Calculations on Sc on C's site in Si2CN4 (space group Aea2) with r2SCAN (remark: this charge state isn't settled) yield a nearest-neighbour Sc–N distance, charge state +3 of 2.09 Å, an off-center displacement of Sc (charge state +3) of 2.63 Å, a nearest-neighbour Sc–N distance, charge state +2 of 2.07 Å, an off-center displacement of Sc (charge state +2) of 2.41 Å, a nearest-neighbour Sc–N distance, charge state +1 of 2.03 Å and an off-center displacement of Sc (charge state +1) of 2.30 Å.